Simulation summary

Formula & Space group & Theory & Result \\
\hline
Mg₂CdBr₆·12H₂O & R3̄, no. 148 & r2SCAN+rVV10 & electrons per atom (filled shells, Cd 4d) 10; band centre from the valence band top (filled shells, Cd 4d) -6.54 eV; electrons per atom (filled shells, O 2p) 5.1; band centre from the valence band top (filled shells, O 2p) -4.25 eV; electrons per atom (filled shells, H 1s) 0.4; band centre from the valence band top (filled shells, H 1s) -7.11 eV \\
RaGdMn₂O₅ & P4/mmm, no. 123 & r2SCAN+U & magnetisation 0.67 T; spin polarisation at Fermi level 2 % \\
Zr₂V₄Al₃N₃ & C2/c, no. 15 & DFT-r2SCAN & log moment slope with log volume 9.38; hydrostatic bulk modulus 159 GPa \\
C₂₈H₃₀N₄O₄ & P1̄, no. 2 & r2SCAN+rVV10 & volume 9 Å³ per atom \\
GdNi₂O₄ & C2/c, no. 15 & r2SCAN+U & net moment 0.0 μB per atom \\
cobalt diperchlorate & R3̄, no. 148 & r2SCAN+rVV10 & nearest neighbours (Cl–O) 1.41 Å; nearest neighbours (Co–O) 2.07 Å \\
TiNb2Rh9 & P4/mmm & DFT-r2SCAN & colour CIELAB (L*) 84; colour CIELAB (a*) 3; colour CIELAB (b*) -4; colour CIELAB (C*) 5 \\
Mg₂Pt₂Al & Immm, no. 71 & DFT-r2SCAN & nearest neighbours (Pt–Al) 2.47 Å; nearest neighbours (Mg–Pt) 2.78 Å \\
La₅Pb₃S & P6₃/mcm, no. 193 & DFT-r2SCAN & net moment 0.1 μB per atom \\
LaPtAl & P6̄2m, no. 189 & DFT-r2SCAN & absorption of a small sphere in water (400 to 700 nm) 18 μm²/μm³; absorption of a small sphere in water (700 to 1350 nm) 5.8 μm²/μm³ \\
CaRh₂Ga₃ & Cmcm, no. 63 & DFT-r2SCAN & shear modulus 39.9 GPa; Young's modulus 105 GPa; Poisson ratio 0.32; density 7.07 g/cm³; hydrostatic bulk modulus 92.8 GPa; universal anisotropy index 0.89 \\
La₃Mg₂Pd₂Si₄ & Immm, no. 71 & DFT-r2SCAN & shear modulus 44.1 GPa; Young's modulus 113 GPa; Poisson ratio 0.28; density 5.41 g/cm³; hydrostatic bulk modulus 84.0 GPa; universal anisotropy index 0.05 \\